Formula  Space group  Theory  Formation energy [eV/atom]
RuBiO3  #161  PBE  -0.9